DFT results

HSE06 ΔSCF on r²SCAN+rVV10 geometries predicts that a C atom (in CH3; bonded to 3 H, and to Si of the surface) of reacted InMe3 (split into C2H6In (on O) and CH3 (on Si)) on amorphous SiO2 with 4.1 Si-CH3 per nm² (coverage 0.69 per nm²) (remark: its lab check passed, but had no case like this; one small patch, and a learned potential made the glass; other products may be lower) has a C 1s binding energy (referenced to the vacuum level of the adsorbate-free surface, calibrated to one measured line) of 289.77 eV.
PBEsol ΔSCF on r²SCAN+rVV10 geometries predicts that a C atom (bonded to 3 H and C; one of 2 alike) of intact adsorbed acetone on O-covered Mo(110) (0.50 ML, threefold sites, 2×1) (coverage 0.89 per nm²) has a C 1s binding energy (referenced to the Fermi level, calibrated to one measured line) of 285.29 eV.
RPBE ΔSCF on r²SCAN+rVV10 geometries gives a C atom (bonded to 3 H and C) of gaseous acetic acid (AcOH) (isolated molecule) a binding energy Eb of the carbon 1s level with respect to the vacuum level on a scale anchored to one measured peak of 291.49 eV and a C 1s CLS relative to C coordinated to 4 H in an isolated CH4 molecule of 0.65 eV.
PBEsol ΔSCF on r²SCAN+rVV10 geometries predicts that a C atom (bonded to 3 H and C; one of 2 alike) of gaseous butane (isolated molecule) has a binding energy Eb of the carbon 1s level with respect to the vacuum level on a scale anchored to one measured peak of 290.51 eV and a C 1s CLS relative to C coordinated to 4 H in an isolated CH4 molecule of -0.33 eV.
r²SCAN ΔSCF on r²SCAN+rVV10 geometries predicts that a C atom (in C9H10O3Ru; bonded to 3 C, and to Ru of the surface) of reacted tricarbonyl(2,3-dimethylbutadiene)ruthenium (split into C8H10O2Ru (on Ru) and CO (on Ru)) on bare Ru(0001) (coverage 0.99 per nm²) (remark: its lab check passed, but had no case like this; other products may be lower) has a C 1s binding energy (referenced to the Fermi level, calibrated to one measured line) of 284.35 eV.
r²SCAN ΔSCF on r²SCAN+rVV10 geometries gives a C atom (bonded to 3 H and Si; one of 3 alike) of intact adsorbed SiMe3Cl on clean MgO(100) surface (coverage 0.71 per nm²) (remark: its lab check passed, but had no case like this; at best metastable, as a reacted form is lower) a C 1s binding energy (referenced to the vacuum level of the adsorbate-free surface, calibrated to one measured line) of 289.42 eV.
PBEsol ΔSCF on r²SCAN+rVV10 geometries predicts that a C atom (bonded to 3 H and Si; one of 3 alike) of intact adsorbed SiMe3Cl on clean amorphous InGaZnO4 (coverage 0.86 per nm²) (remark: its lab check passed, but had no case like this; one small patch, and a learned potential made the glass; at best metastable, as a reacted form is lower) has a C 1s binding energy (referenced to the vacuum level of the adsorbate-free surface, calibrated to one measured line) of 290.16 eV.
r²SCAN ΔSCF on r²SCAN+rVV10 geometries gives a C atom (bonded to 3 H and N; one of 8 alike) of intact adsorbed Hf(NMe2)4 on clean TiN(100) surface (coverage 0.86 per nm²) (remark: its lab check passed, but had no case like this; the hole is probably overscreened in this small cell) a C 1s binding energy (referenced to the Fermi level, calibrated to one measured line) of 286.67 eV.
PBEsol ΔSCF on r²SCAN+rVV10 geometries predicts that a C atom (in C5HF6O2; bonded to 3 F and C; one of 2 alike) of reacted hexafluoroacetylacetone (enol) (split into C5HF6O2 (on Hf) and H (on O)) on non-crystalline HfO2 carrying 6.7 OH per nm² of surface (coverage 0.84 per nm²) (remark: its lab check passed, but had no case like this; one small patch, and a learned potential made the glass; other products may be lower) has a C 1s binding energy (referenced to the vacuum level of the adsorbate-free surface, calibrated to one measured line) of 296.63 eV.
HSE06 ΔSCF on r²SCAN+rVV10 geometries gives a C atom (in C3H9OSi; bonded to 3 H and Si; one of 2 alike) of reacted SiMe3(OMe) (split into C3H9OSi (on Al and O) and CH3 (on Al)) on clean α-Al2O3(0001) (coverage 0.73 per nm²) (remark: its lab check passed, but had no case like this; other products may be lower) a C 1s binding energy (referenced to the vacuum level of the adsorbate-free surface, calibrated to one measured line) of 289.43 eV.
RPBE ΔSCF on r²SCAN+rVV10 geometries gives a C atom (in C2H5Ga; bonded to 3 H and C) of reacted GaEt3 (split into C2H5Ga (on Rh) and 2 × C2H5 (on Rh)) on bare Rh(111) (coverage 1.01 per nm²) (remark: its lab check passed, but had no case like this; other products may be lower; the hole is probably overscreened in this small cell; a charge-transfer final state, so the main line may lie higher) a C 1s binding energy (referenced to the Fermi level, calibrated to one measured line) of 284.89 eV.
HSE06 ΔSCF on r²SCAN+rVV10 geometries predicts that a C atom (bonded to H and 2 C; C-C 1.35 to 1.50 Å) of gaseous 1-isopropylcyclopentadiene (iPrCpH) (isolated molecule) has a binding energy Eb of the carbon 1s level with respect to the vacuum level on a scale anchored to one measured peak of 289.70 eV and a C 1s CLS relative to C coordinated to 4 H in an isolated CH4 molecule of -1.14 eV.
PBEsol ΔSCF on r²SCAN+rVV10 geometries gives a C atom (in C2H3O; bonded to O and C, and to Co of the surface) of reacted acetic acid (split into C2H3O (on Co and Si) and OH (on Si)) on uncovered (111) face of CoSi2 with a terminal silicon–cobalt–silicon trilayer (coverage 0.91 per nm²) (remark: its lab check passed, but had no case like this; other products may be lower) a C 1s binding energy (referenced to the Fermi level, calibrated to one measured line) of 285.28 eV.
r²SCAN ΔSCF on r²SCAN+rVV10 geometries gives a C atom (bonded to H, C and N, and to O of the surface) of intact adsorbed pyrrole on O-covered Ir(111) (0.25 ML, fcc sites, 2×2) (coverage 0.98 per nm²) (remark: its lab check passed, but had no case like this; a bond of the surface opens) a C 1s binding energy (referenced to the Fermi level, calibrated to one measured line) of 286.39 eV.
PBEsol ΔSCF on r²SCAN+rVV10 geometries predicts that a C atom (in a molecule with no bond to the surface; bonded to 2 H and 2 C; one of 2 alike) of intact adsorbed Ru(EtCp)2 on bare NiAl(110) (coverage 1.08 per nm²) (remark: its lab check passed, but had no case like this; the hole is probably overscreened in this small cell) has a C 1s binding energy (referenced to the Fermi level, calibrated to one measured line) of 285.28 eV.
PBEsol ΔSCF on r²SCAN+rVV10 geometries gives a C atom (in CH3Al; bonded to 3 H and Al) of the adsorbed product of the step N-H* + N-AlMe2* → (N)2AlMe* + CH4 (earlier: AlMe3 monomer binds at N-H and loses Me as CH4) on AlN(10-10) with one NH2 adsorbed at each top-layer Al site and one H at each top-layer N site (coverage 1.08 per nm²) (remark: its lab check passed, but had no case like this; the product may have lower forms) a C 1s binding energy (referenced to the vacuum level of the adsorbate-free surface, calibrated to one measured line) of 287.98 eV.
r²SCAN ΔSCF on r²SCAN+rVV10 geometries predicts that a C atom (in CH3; bonded to 3 H, and to Si of the surface) of reacted AlMe3 (split into C2H6Al (on Ge) and CH3 (on Si)) on Si0.5Ge0.5(100)-(2×1), with one H on each dimer atom (coverage 0.82 per nm²) (remark: its lab check passed, but had no case like this; one random arrangement of the alloy; other products may be lower) has a C 1s binding energy (referenced to the vacuum level of the adsorbate-free surface, calibrated to one measured line) of 288.84 eV.
r²SCAN ΔSCF on r²SCAN+rVV10 geometries gives a C atom (bonded to 3 H and C; one of 2 alike) of intact adsorbed AlMe2(OiPr) on Si(100)-p(2×2) (clean, buckled dimers) (coverage 0.85 per nm²) (remark: its lab check passed, but had no case like this; at best metastable, as a reacted form is lower) a C 1s binding energy (referenced to the vacuum level of the adsorbate-free surface, calibrated to one measured line) of 289.78 eV.
r²SCAN ΔSCF on r²SCAN+rVV10 geometries gives a C atom (bonded to 3 C and Pt) of gaseous trimethyl(methylcyclopentadienyl)platinum (Pt(MeCp)Me3) (isolated molecule) (remark: its lab check passed, but lacked some of these elements) a binding energy Eb of the carbon 1s level with respect to the vacuum level on a scale anchored to one measured peak of 290.53 eV, a C 1s CLS relative to C coordinated to 4 H in an isolated CH4 molecule of -0.31 eV, an initial-state contribution to the C 1s core-level shift relative to C bonded to 4 H in gas-phase CH4 of 1.55 eV and a C 1s final-state shift (screening part only) vs. C bonded to 4 H in CH4(g) of -1.86 eV.
r²SCAN ΔSCF on r²SCAN+rVV10 geometries gives a C atom (in C5H5; bonded to H and 2 C, and to Ni of the surface; one of 4 alike) of reacted MgCp2 (split into C5H5Mg (on Ni) and C5H5 (on Ni and Si)) on bare NiSi(010), in the setting Pnma, whose b is the shortest axis (coverage 0.89 per nm²) (remark: its lab check passed, but had no case like this; the thin slab distorts; the surface is metastable, as it has a lower form; other products may be lower) a C 1s binding energy (referenced to the Fermi level, calibrated to one measured line) of 284.40 eV.
r²SCAN ΔSCF on r²SCAN+rVV10 geometries predicts that a C atom (bonded to 2 H, N and C; C-N 1.46 Å, C-C 1.54 Å) of gaseous bis(1-dimethylamino-2-methyl-2-propoxo)germanium (Ge(dmamp)2) (isolated molecule) has a binding energy Eb of the carbon 1s level with respect to the vacuum level on a scale anchored to one measured peak of 290.68 eV, a C 1s CLS relative to C coordinated to 4 H in an isolated CH4 molecule of -0.16 eV, an initial-state contribution to the C 1s core-level shift relative to C bonded to 4 H in gas-phase CH4 of 1.11 eV and a C 1s final-state shift (screening part only) vs. C bonded to 4 H in CH4(g) of -1.27 eV.
RPBE ΔSCF on r²SCAN+rVV10 geometries predicts that a C atom (bonded to 3 H and C) of intact adsorbed MeCHO on clean Cu(111) surface (coverage 1.14 per nm²) (remark: the hole is probably overscreened in this small cell; a charge-transfer final state, so the main line may lie higher) has a C 1s binding energy (referenced to the Fermi level, calibrated to one measured line) of 286.02 eV.
r²SCAN ΔSCF on r²SCAN+rVV10 geometries predicts that a C atom (bonded to 2 H, N and C; one of 2 alike) of gaseous tetramethylethylenediamine (tmeda) (isolated molecule) has a binding energy Eb of the carbon 1s level with respect to the vacuum level on a scale anchored to one measured peak of 290.98 eV, a C 1s CLS relative to C coordinated to 4 H in an isolated CH4 molecule of 0.14 eV, an initial-state contribution to the C 1s core-level shift relative to C bonded to 4 H in gas-phase CH4 of 1.11 eV and a C 1s final-state shift (screening part only) vs. C bonded to 4 H in CH4(g) of -0.97 eV.
PBEsol ΔSCF on r²SCAN+rVV10 geometries predicts that a C atom (bonded to 3 H and Si; one of 3 alike) of gaseous (diethylamino)trimethylsilane (SiMe3(NEt2)) (isolated molecule) has a binding energy Eb of the carbon 1s level with respect to the vacuum level on a scale anchored to one measured peak of 289.61 eV and a C 1s CLS relative to C coordinated to 4 H in an isolated CH4 molecule of -1.23 eV.